{"compound": "4H-SiC", "system": "complex of a Si-site vacancy and a C-on-Si antisite (VSi–CSi), 4H polytype, charge -2, spin 1, on the hexagonal site of Si and the quasi-cubic site of Si, about C1 symmetry, nucleus: C with 3 Si at 1.82 to 1.83 Å, 3.42 Å from the atom with the most spin", "method": "PBEsol on HSE06 geometries", "isotropic ¹³C hyperfine coupling a [MHz]": 38.9, "axial ¹³C hyperfine coupling b (A∥ = a + 2b) [MHz]": 20.4, "net spin on the atom (in its Voronoi cell) [electrons]": 0.473}